Ti2W5 (Fmmm), -0.75% biaxial strain in the (001) plane; PBEsol; near-Fermi-level density of states (DOS, window half-width ≈ 0.2 eV) 0.887 states/eV per atom; strain energy per atom 2.559 meV/atom; mean in-plane normal stress in the tension-positive convention -3.365 GPa
Si2Se3 (P-31m), on the lattice of Si2Te3; rev-vdW-DF2; near-Fermi-level density of states (DOS, window half-width ≈ 0.2 eV) 0.597 states/eV per atom
hexagonal Zr₃PtNiCuAl₃ (P6̄); WC; near-Fermi-level density of states (DOS, window half-width ≈ 0.2 eV) 0.552 states/eV per atom
monoclinic NbWCN (Pm), under biaxial strain of -1.5% in the (001) plane, other dimensions fixed; LAK; near-Fermi-level density of states (DOS, window half-width ≈ 0.2 eV) 0.268 states/eV per atom
MgNbCu4 (F-43m), on the lattice of MgHfCu4; PBEsol; near-Fermi-level density of states (DOS, window half-width ≈ 0.2 eV) 0.847 states/eV per atom
AuSi4Sb2 (C2/m), +2% biaxial strain in the (001) plane, other dimensions held; HISS; near-Fermi-level density of states (DOS, window half-width ≈ 0.2 eV) 0.242 states/eV per atom; strain energy per atom 9.532 meV/atom; mean in-plane normal stress in the tension-positive convention 3.300 GPa
rhombohedral Ca₂TaHfO₆ (R3); HSE06; near-Fermi-level density of states (DOS, window half-width ≈ 0.2 eV) 0.264 states/eV per atom
HfCuGa2 (Cmcm); LDA; near-Fermi-level density of states (DOS, window half-width ≈ 0.2 eV) 0.480 states/eV per atom
rhombohedral TiMoCN (R3m); MS-PBEl; near-Fermi-level density of states (DOS, window half-width ≈ 0.2 eV) 0.369 states/eV per atom; Fermi velocity averaged over the Fermi surface 5.497 10⁵ m/s
tetragonal MnCuSn (I4mm), 8 GPa; HSE06; near-Fermi-level density of states (DOS, window half-width ≈ 0.2 eV) 0.355 states/eV per atom; near-EF spin polarization -45.30 %; max. atomic spin moment ms 3.920 μB
La3Cd4 (Immm), on the lattice of La3Ga4; r2SCAN+rVV10+SOC; near-Fermi-level density of states (DOS, window half-width ≈ 0.2 eV) 1.334 states/eV per atom
hexagonal zirconium ditelluride (ZrTe₂) (P6₃mc), uniaxial strain ε = +2.4% along [112̄0]; r2SCAN+rVV10; near-Fermi-level density of states (DOS, window half-width ≈ 0.2 eV) 0.234 states/eV per atom
tetragonal VFeNi₂ (P4/mmm), +1% isotropic strain within the (001) plane; LDA (VWN) (remark: doubtful); near-Fermi-level density of states (DOS, window half-width ≈ 0.2 eV) 0.875 states/eV per atom; Fermi velocity averaged over the Fermi surface 1.838 10⁵ m/s; near-EF spin polarization -78.51 %; max. atomic spin moment ms 1.290 μB
orthorhombic Sr₄Pt₃P (Pmm2); PBEsol; near-Fermi-level density of states (DOS, window half-width ≈ 0.2 eV) 0.301 states/eV per atom; shear modulus (VRH average) 25.35 GPa; modulus of elasticity (Hill average) 65.08 GPa; Hill-averaged Poisson ratio 0.284; polycrystalline P-wave velocity 3.298 km/s; speed of sound (shear waves, polycrystal) 1.812 km/s
orthorhombic NbWPtCu (Pmm2), 4 GPa; PBEsol; near-Fermi-level density of states (DOS, window half-width ≈ 0.2 eV) 0.687 states/eV per atom; Fermi velocity averaged over the Fermi surface 3.887 10⁵ m/s
trigonal platinum ditelluride (PtTe₂) (P3̄m1), +1% isotropic strain within the (0001) plane; r2SCAN; near-Fermi-level density of states (DOS, window half-width ≈ 0.2 eV) 0.393 states/eV per atom; strain energy per atom 2.592 meV/atom; mean in-plane normal stress in the tension-positive convention 1.569 GPa
rhombohedral SrMg₂Au₂In₂ (R3̄m); optB88-vdW; near-Fermi-level density of states (DOS, window half-width ≈ 0.2 eV) 0.392 states/eV per atom
Al5SeP4 (R-3m); r2SCAN; near-Fermi-level density of states (DOS, window half-width ≈ 0.2 eV) 0.116 states/eV per atom
trigonal NiCo₄Pd (P3m1), fixed PtCo₄Pd cell; r2SCAN; near-Fermi-level density of states (DOS, window half-width ≈ 0.2 eV) 0.745 states/eV per atom; near-EF spin polarization -65.17 %; max. atomic spin moment ms 2.106 μB
tetragonal MgY₂Ni₄Si₃ (P4̄m2), +0.5% isotropic strain within the (110) plane; revTPSS; near-Fermi-level density of states (DOS, window half-width ≈ 0.2 eV) 0.664 states/eV per atom
LaP2 (Fm-3m); PBEsol; near-Fermi-level density of states (DOS, window half-width ≈ 0.2 eV) 0.990 states/eV per atom; Fermi velocity averaged over the Fermi surface 5.525 10⁵ m/s
orthorhombic W₃Nb (Cmcm); MS-B86bl (remark: doubtful); near-Fermi-level density of states (DOS, window half-width ≈ 0.2 eV) 0.345 states/eV per atom
Mg3Y4Ag (P4/mmm); AM05; near-Fermi-level density of states (DOS, window half-width ≈ 0.2 eV) 1.096 states/eV per atom
tetragonal Mn₂NiSn (P4/mmm); LDA+SOC; near-Fermi-level density of states (DOS, window half-width ≈ 0.2 eV) 0.946 states/eV per atom; max. atomic spin moment ms 2.862 μB; maximum absolute local orbital moment 0.020 μB
tetragonal PdNi₂Si₆ (I4/mmm); LDA; near-Fermi-level density of states (DOS, window half-width ≈ 0.2 eV) 0.316 states/eV per atom
trigonal PbNb₂S₆ (P3̄1m); LDA; near-Fermi-level density of states (DOS, window half-width ≈ 0.2 eV) 0.086 states/eV per atom
orthorhombic MnFeGe (Pmmn); optB88-vdW; near-Fermi-level density of states (DOS, window half-width ≈ 0.2 eV) 0.591 states/eV per atom; near-EF spin polarization -43.01 %; max. atomic spin moment ms 2.757 μB
Hf2NbWC4 (C2/m); LDA; near-Fermi-level density of states (DOS, window half-width ≈ 0.2 eV) 0.324 states/eV per atom
cubic IrCo (Pm3̄m), fixed IrAl cell; r2SCAN+SOC; near-Fermi-level density of states (DOS, window half-width ≈ 0.2 eV) 0.668 states/eV per atom; max. atomic spin moment ms 2.286 μB; maximum absolute local orbital moment 0.166 μB
tetragonal Ru₄IrCoSi₂ (P4̄m2), fixed Fe₄IrCoSi₂ cell; PBEsol; near-Fermi-level density of states (DOS, window half-width ≈ 0.2 eV) 1.267 states/eV per atom; near-EF spin polarization -23.69 %; max. atomic spin moment ms 1.113 μB
monoclinic TiTa₂Mo₄ (C2/m); r2SCAN; near-Fermi-level density of states (DOS, window half-width ≈ 0.2 eV) 0.709 states/eV per atom
rhombohedral BaBiF₆ (R3̄m); r2SCAN; near-Fermi-level density of states (DOS, window half-width ≈ 0.2 eV) 0.456 states/eV per atom